Calculated properties

We ran HSE06 on r2SCAN geometries on an O atom (bonded to 2 Ga and 1 Zn at 1.82 to 1.93 Å) in amorphous Ga-Zn oxide (Ga:Zn = 2:1) (defect-free, quenched sample 6) (remark: such values missed their lab check; a learned potential made the glass) and found that its quadrupole coupling C_Q of ¹⁷O is 3.84 MHz.
We ran r2SCAN meta-GGA on an O atom (bonded to 1 In and 2 Ga at 1.89 to 2.11 Å) in In-Ga-O in the amorphous phase (In:Ga at. ratio 2:1) (defect-free, quenched sample 8) (remark: such values missed their lab check; a learned potential made the glass) and found that its quadrupole coupling C_Q of ¹⁷O is 4.56 MHz and its field-gradient asymmetry η is 0.39.
We ran r2SCAN meta-GGA on an O atom (bonded to 1 In, 1 Ga and 1 Zn; 2.99 Å from the defect) at an O vacancy holding one H (charge +1; as H on metal; the missing O was bonded to 2 In, 1 Ga and 1 Zn; nearest metals Ga at 2.1 Å, In at 2.2 Å, Zn at 2.3 Å, In at 2.9 Å and Ga at 3.5 Å) in amorphous In-Ga-Zn oxide (In:Ga:Zn = 2:3:1) (remark: such values missed their lab check; a learned potential made the glass) and found that its quadrupole coupling C_Q of ¹⁷O is 4.22 MHz and its field-gradient asymmetry η is 0.23.
When an O atom (bonded to 3 Ga; 3.84 Å from the defect) at an O vacancy holding two H (charge +2; as one H on metal and a hydroxyl; the missing O was bonded to 3 Ga; nearest metals Ga at 1.9 Å, Ga at 2.0 Å, Ga at 2.1 Å, Zn at 3.0 Å and Ga at 3.1 Å) in amorphous Ga-Zn oxide (Ga:Zn = 5:1) is calculated with HSE06 on r2SCAN geometries (remark: such values missed their lab check; a learned potential made the glass), the quadrupole coupling C_Q of ¹⁷O is 3.60 MHz.
When an O atom (bonded to 3 In and 1 Zn; 3.05 Å from the defect) at an O vacancy with one H 3.8 Å away (charge -1; as H on metal; the missing O was bonded to 3 In and 1 Zn; the metals nearest to the vacant site are Zn at 1.8 Å, In at 1.8 Å, In at 2.2 Å, Zn at 2.9 Å and In at 3.2 Å) in In-Zn-O in the amorphous phase (In:Zn at. ratio 2:1) is calculated with HSE06 on r2SCAN geometries (remark: such values missed their lab check; a learned potential made the glass; it may ionize in a larger cell; metals trap two of the electrons, and in HSE06 such forms are almost never as stable as charge +1; the sign means little, as η is near 1), the quadrupole coupling C_Q of ¹⁷O is 2.15 MHz.
When an O atom (bonded to 3 Ga; 3.93 Å from the defect) at interstitial H (charge -1; as a hydroxyl; nearest metals Ga at 2.3 Å, Ga at 2.5 Å, Ga at 2.6 Å, Ga at 2.7 Å and Ga at 2.7 Å) in In-Ga-O in the amorphous phase (In:Ga at. ratio 1:5) is calculated with LAK on r2SCAN geometries (remark: such values missed their lab check; a learned potential made the glass; metals trap two of the electrons, and in HSE06 such forms are almost never as stable as charge +1; includes a lasting rearrangement of the glass), the quadrupole coupling C_Q of ¹⁷O is 5.21 MHz.
We ran LAK on r2SCAN geometries on an O atom (bonded to 2 In and 1 Ga; 3.86 Å from the defect) at interstitial H (charge -1; as a hydroxyl; nearest metals Ga at 2.3 Å, Ga at 2.6 Å, In at 2.6 Å, Ga at 2.6 Å and In at 2.7 Å) in In-Ga-O in the amorphous phase (In:Ga at. ratio 1:1) (remark: such values missed their lab check; a learned potential made the glass; metals trap two of the electrons, and in HSE06 such forms are almost never as stable as charge +1; includes a lasting rearrangement of the glass) and found that its quadrupole coupling C_Q of ¹⁷O is 4.94 MHz.